Simulation summary

Calculations on the (102) face of monoclinic ditellurium pentoxide (Te₂O₅) (P2₁) (outermost layer TeO, subsurface 3 O, from the bulk band edges) with r²SCAN yield an ionization potential of 7.30 eV. With r²SCAN, we obtain for a dilute solid solution of tin in L10-ordered MnGa (remark: it replaces Ga) a heat of solution at saturation of 0.48 eV and a change of volume of 8.9 Å³ per solute atom. Calculations on a (101̄1)-oriented rhombohedral Ni₃AuSi₆ surface (R3̄m) (outermost layer a half-occupied layer of Ni, subsurface Si, Si, Si, Ni and Au) with r²SCAN yield a surface energy of 1.63 J/m². Calculations on Mg vacancy in Mg2GeSiN4 (Pmn21) with r2SCAN with HSE06 band edges yield a unpaired electrons (charge +4) of 0.00, a unpaired electrons (charge +2) of 0.00, a unpaired electrons (charge 0) of 0.00, a unpaired electrons (charge -1) of 1 and a unpaired electrons (charge -2) of 0.00. With HSE, we obtain for the (100) surface of MgAl2O4 (Cmcm) (ending in MgAl2O4 over MgAl2O4, from the bulk band edges) an electron affinity of 0.22 eV. Calculations on the point defect Oᵢ in triclinic MgGe₂O₅ (P1̄) with HSE yield a transition level above valence band (-1/-2) of 3.24 eV and a transition level below conduction band (-1/-2) of 1.42 eV. Calculations on monoclinic HfS₂I₂ (C2/m) with r2SCAN+rVV10 yield an exfoliation energy of 11.9 meV/Å², an exfoliation energy of 53 meV/atom, an exfoliation energy from a better stacking of 12.6 meV/Å² and a layer ionisation energy of 6.30 eV. Calculations on a neutral Ge vacancy in ZrGe (Pnma) (Ge-rich) with r²SCAN yield a defect formation energy of 2.50 eV. With r2SCAN with HSE06 band edges, we obtain for the point defect Te_As in cubic VRuAs (F4̄3m) (remark: further charges may be stable) a transition level above valence band (+1/0) of 1.16 eV and a transition level below conduction band (+1/0) of 0.01 eV. With r2SCAN with HSE06 band edges, we obtain for the point defect F_O in monoclinic CaTa₂O(P₄O₁₃)(P₂O₇) (C2/m) (site 4i at 0.28 0 0.46) (remark: further charges may be stable; Its formation energy is below zero at every Fermi level, so either the crystal takes up this defect in bulk, or a competing phase that would limit it isn't listed) a zero phonon line (hole capture at charge 0) of 3.80 eV, a relaxation energy (hole capture at charge 0) of 1.07 eV, a mean phonon energy (hole capture at charge 0) of 113 meV, a lower bound on the Huang Rhys factor (hole capture at charge 0) of 9.5, a classical barrier to nonradiative capture (hole capture at charge 0) of 1.75 eV and an emission peak if radiative (hole capture at charge 0) of 2.74 eV. Calculations on the point defect C_O in monoclinic zinc oxysulfate (Zn₃O(SO₄)₂) (P2₁/m) (site 2e at 0.63 0.25 0.26) with HSE yield a transition level above valence band (+2/+1) of 1.80 eV, a transition level below conduction band (+2/+1) of 3.82 eV, a transition level above valence band (+1/0) of 2.32 eV, a transition level below conduction band (+1/0) of 3.30 eV, a transition level above valence band (0/-1) of 4.02 eV and a transition level below conduction band (0/-1) of 1.60 eV. With r²SCAN, we obtain for the (010) surface of Sr2Ir5B4 (Fmmm) (ending in half a plane of Sr2Ir over 2 B) a work function of 2.60 eV.